## Sb-doped polar orthorhombic Hf₀.₅Zr₀.₅O₂ (Pca2₁) with Sb on 12.5% of cation sites and charge-compensating vacancies on 3.12% of O sites, stress-free, one quasi-random Hf14Zr14Sb4O62 cell, uniform polarization reversal with the polar and spacer layers swapping roles
r2SCAN results
remark: not checked against measurements
switching barrier: 45.4 meV per formula unit
energy of the reversed state relative to the start, with the dopants left in place: 35.8 meV per formula unit
spontaneous polarization (half the charge switched along c): 36.6 μC/cm²

## wurtzite AlN with Ca on 4.17% of the cation sites and Ta on 2.08% of the cation sites, stress-free, one quasi-random Al45Ca2TaN48 cell, lowest unconstrained path found for polarization reversal in 48 formula units
r2SCAN results
remark: not checked against measurements
switching barrier: 82.0 meV per formula unit

## Al-doped polar orthorhombic HfO₂ (Pca2₁) with Al on 18.8% of cation sites and charge-compensating vacancies on 4.69% of O sites, stress-free, one quasi-random Hf26Al6O61 cell, lowest unconstrained path found for polarization reversal in 32 formula units
LDA results
remark: not checked against measurements; the polar phase is strongly distorted
switching barrier: 11.0 meV per formula unit

## Sr-doped polar orthorhombic HfO₂ (Pca2₁) with Sr on 3.12% of cation sites and charge-compensating vacancies on 1.56% of O sites, (001) film at -1% biaxial strain, one quasi-random Hf31SrO63 cell, uniform polarization reversal with oxygen crossing the cation planes, through Pbcm
r2SCAN results
remark: not checked against measurements
switching barrier: 168.2 meV per formula unit
energy of the reversed state relative to the start, with the dopants left in place: -0.1 meV per formula unit
spontaneous polarization (half the charge switched along c): 66.2 μC/cm²